[r2SCAN+rVV10] P42/nmc tetragonal HfO2, Al on 6.25% of cation sites, compensating O vacancies on 1.56% of O sites, film constrained in plane to the (001) net of the polar phase, biaxially strained by -1%, own lowest-energy orientation, alloy modeled by one Hf30Al2O63 SQS (remark: the tetragonal cell is distorted, and is tetragonal only on average): mean Bader charge of Al = 2.58 e, mean Bader charge of Hf = 2.73 e, mean Bader charge of O = -1.38 e
[r2SCAN+rVV10] polar orthorhombic (Pca21) Hf0.5Zr0.5O2 with Al on 12.5% of the cation sites and compensating vacancies on 3.12% of the O sites, (111) film, equibiaxial strain 0%, one SQS realization, cell contents Hf14Zr14Al4O62 (remark: the polar phase is strongly distorted; a more distorted form of the stress-free polar phase is lower): mean Bader charge of Al = 2.59 e, mean Bader charge of Hf = 2.72 e, mean Bader charge of Zr = 2.68 e, mean Bader charge of O = -1.39 e
[r2SCAN+rVV10] NaCl-type Al0.67Sc0.33N with magnesium substituting for 18.8% of the cations and charge-balancing vacancies at 6.25% of the nitrogen positions, cell and ions relaxed to zero stress, single Al23Sc16Mg9N45 SQS cell: mean Bader charge of Al = 2.50 e, mean Bader charge of Sc = 1.87 e, mean Bader charge of Mg = 1.70 e, mean Bader charge of N = -2.28 e
[r2SCAN+rVV10] polar orthorhombic (Pca21) HfO2 with Al on 12.5% of the cation sites and compensating vacancies on 3.12% of the O sites, (001) film, equibiaxial strain 0%, one SQS realization, cell contents Hf28Al4O62 (remark: a more distorted form of the stress-free polar phase is lower): mean Bader charge of Al = 2.59 e, mean Bader charge of Hf = 2.72 e, mean Bader charge of O = -1.40 e
[r2SCAN+rVV10] wurtzite Al0.67Sc0.33N with Y on 2.08% of the cation sites, stress-free, one quasi-random Al31Sc16YN48 cell: mean Bader charge of Al = 2.49 e, mean Bader charge of Sc = 1.88 e, mean Bader charge of Y = 1.94 e, mean Bader charge of N = -2.28 e
[r2SCAN+rVV10] Y-doped layered hexagonal AlN (4.17% of cation sites, layers held flat), cell and ions relaxed to zero stress, single Al46Y2N48 SQS cell: mean Bader charge of Al = 2.52 e, mean Bader charge of Y = 1.95 e, mean Bader charge of N = -2.50 e
[r2SCAN+rVV10] wurtzite Al0.75Sc0.25N containing 16.7 at.% lanthanum relative to total cations, (0001) film, equibiaxial strain +1%, one SQS realization, cell contents Al28Sc12La8N48: mean Bader charge of Al = 2.48 e, mean Bader charge of La = 1.80 e, mean Bader charge of Sc = 1.88 e, mean Bader charge of N = -2.22 e
[r2SCAN+rVV10] rock salt Al0.75Sc0.25N with Ca on 6.25% of the cation sites and compensating vacancies on 2.08% of the N sites, stress-free, one quasi-random Al33Sc12Ca3N47 cell: mean Bader charge of Al = 2.52 e, mean Bader charge of Sc = 1.89 e, mean Bader charge of Ca = 1.37 e, mean Bader charge of N = -2.33 e
[r2SCAN+rVV10] Hf-doped wurtzite AlN with Hf on 6.25% of cation sites and charge-compensating vacancies on 2.08% of cation sites, (0001) film, equibiaxial strain -1%, one SQS realization, cell contents Al44Hf3N48: mean Bader charge of Al = 2.50 e, mean Bader charge of Hf = 2.34 e, mean Bader charge of N = -2.44 e
[r2SCAN+rVV10] rocksalt Al0.67Sc0.33N with O on 6.25% of the anion sites and compensating vacancies on 2.08% of the cation sites, cell and ions relaxed to zero stress, single Al31Sc16N45O3 SQS cell: mean Bader charge of Al = 2.53 e, mean Bader charge of Sc = 1.90 e, mean Bader charge of N = -2.31 e, mean Bader charge of O = -1.63 e
[r2SCAN+rVV10] wurtzite Al0.75Sc0.25N containing 16.7 at.% yttrium relative to total cations, cell and ions relaxed to zero stress, single Al28Sc12Y8N48 SQS cell: mean Bader charge of Al = 2.49 e, mean Bader charge of Y = 1.97 e, mean Bader charge of Sc = 1.88 e, mean Bader charge of N = -2.25 e
[r2SCAN+rVV10] AlN in the flat-layer P6_3/mmc-type hexagonal structure (planarity imposed), with Zn on 6.25% and Mo on 2.08% of cation sites, cell and ions relaxed to zero stress, single Al44Zn3MoN48 SQS cell: mean Bader charge of Al = 2.53 e, mean Bader charge of Zn = 1.16 e, mean Bader charge of Mo = 2.31 e, mean Bader charge of N = -2.44 e
[r²SCAN] Al0.917Mg0.083 (fcc, random solid solution): mean Bader charge of Al = -0.14 e, mean Bader charge of Mg = 1.54 e
[r2SCAN+rVV10] Zr-doped wurtzite Al0.75Sc0.25N with Zr on 6.25% of cation sites and charge-compensating vacancies on 2.08% of cation sites, (0001) film, equibiaxial strain -3%, one SQS realization, cell contents Al32Sc12Zr3N48: mean Bader charge of Al = 2.50 e, mean Bader charge of Sc = 1.87 e, mean Bader charge of Zr = 2.31 e, mean Bader charge of N = -2.28 e
[r2SCAN+rVV10] wurtzite AlN alloyed with Mg and Sn at 12.5% and 12.5% of the cation sites, respectively, cell and ions relaxed to zero stress, single Al36Mg6Sn6N48 SQS cell: mean Bader charge of Al = 2.50 e, mean Bader charge of Sn = 2.02 e, mean Bader charge of Mg = 1.70 e, mean Bader charge of N = -2.34 e
[r2SCAN+rVV10] wurtzite AlN in which Zn replaces 18.8% of the cations and 6.25% of the N sites are left vacant for charge compensation, cell and ions relaxed to zero stress, single Al39Zn9N45 SQS cell: mean Bader charge of Al = 2.49 e, mean Bader charge of Zn = 1.02 e, mean Bader charge of N = -2.37 e